formula	symmetry	case	experiment	method	remark	result
gamma-MnO2	C2/m	(001) surface, 15.0 Å film	MnO2 (β, P42/mnm): electron affinity = 5.29 eV (pyrolytic, n-type, high vacuum after heat treatment)	HSE06	not the ground state	electron affinity 6.84 eV
cubic BeCd3S4	P-43m	Sb at the S position (Sb(S)), 1/16 substitution	-	DD-RSH-CAM	doubtful: the run may have ended in a false, metastable or unconverged electronic or spin state	calculated widest gap near the Fermi level 1.358 eV; calculated gap between filled and empty levels 0.000 eV
rock salt indium(II) selenide	Fm-3m	(001) surface plane, d_slab = 11.6 Å	bulk InSe (rhombohedral, R3m): band gap = 1.32 eV (indirect)	HSE12s	-	calculated band gap 0.00 eV
gittinsite (CaZrSi2O7)	-	Ge at the Si position (Ge(Si)), 1/6 substitution	-	GW (G0W0 from r2SCAN)	-	calculated widest gap near the Fermi level 7.285 eV; calculated gap between filled and empty levels 7.285 eV